Computed values

Within DFT-r2SCAN, the (103) surface of tetragonal LaOCl [P4/nmm] (ending in Cl over LaO) is found to have an energy of filled surface states above the top of the valence band of 0.23 eV and an azimuthally averaged tensile surface stress of 0.9 N/m. Y3Si2O8Cl(100) [Pnma] (top layer YO2, then 2 O) was studied in DFT-r2SCAN, where its energy of filled surface states above the top of the valence band equals 0.84 eV, its energy separation of unfilled surface states below the conduction-band bottom equals 1.60 eV and its azimuthally averaged tensile surface stress equals 0.2 N/m. Cs3AlGe2O7(061) [C2/c] (top layer half a layer of O, then AlO (out of CsAlGe2O2), Cs, CsGe2O (out of CsAlGe2O2), half a layer of O and CsO) was studied in DFT-r2SCAN, where its energy of filled surface states above the top of the valence band equals 0.74 eV, its energy separation of unfilled surface states below the conduction-band bottom equals 0.17 eV and its azimuthally averaged tensile surface stress equals 0.1 N/m. Within DFT-r2SCAN, AlTaO4(40-1) [C2/m] (top layer 2 O, then Ta) is found to have an energy of filled surface states above the top of the valence band of 0.67 eV and an azimuthally averaged tensile surface stress of 3.7 N/m. Sc3SbO7(011) [C2221] (top layer 3 O, then O) was studied in DFT-r2SCAN, where its energy of filled surface states above the top of the valence band equals 0.11 eV, its energy separation of unfilled surface states below the conduction-band bottom equals 0.47 eV and its azimuthally averaged tensile surface stress equals 4.6 N/m. beta-MgSO4(100) (top layer O, then S and 3 O) was studied in DFT-r2SCAN, where its energy of filled surface states above the top of the valence band equals 1.47 eV, its energy separation of unfilled surface states below the conduction-band bottom equals 0.39 eV and its azimuthally averaged tensile surface stress equals 0.3 N/m. Cu2O(110) [Cmcm] (top layer Cu, then O) was studied in DFT-r2SCAN, where its energy of filled surface states above the top of the valence band equals 0.19 eV and its azimuthally averaged tensile surface stress equals -1.2 N/m. Within DFT-r2SCAN, SrGa2B2O7(111) [Cmcm] (top layer half a layer of O, then GaB, O, half a layer of O and O) is found to have an energy of filled surface states above the top of the valence band of 1.09 eV, an energy separation of unfilled surface states below the conduction-band bottom of 0.14 eV and an azimuthally averaged tensile surface stress of -0.3 N/m. Within DFT-r2SCAN, ordered Hf0.25Zr0.75O2(102) [P-1] (top layer 4 O, then 2 O) is found to have an energy of filled surface states above the top of the valence band of 0.20 eV and an azimuthally averaged tensile surface stress of 0.2 N/m. Within r2SCAN+U, SrHfVO5(100) [C2/c] (top layer O, then O and SrHfVO) is found to have an energy of filled surface states above the top of the valence band of 0.18 eV and an azimuthally averaged tensile surface stress of 2.0 N/m. Within r2SCAN+U, normal spinel MnGa2O4(110) (top layer half a layer of Ga, then O) is found to have an energy of filled surface states above the top of the valence band of 1.09 eV, an energy separation of unfilled surface states below the conduction-band bottom of 0.54 eV and an azimuthally averaged tensile surface stress of 2.2 N/m. ordered Mg0.5Zn0.5O(101) [I-42d] (top layer half a layer of O, then Mg, O and Zn) was studied in DFT-r2SCAN, where its energy of filled surface states above the top of the valence band equals 0.40 eV and its azimuthally averaged tensile surface stress equals 0.3 N/m.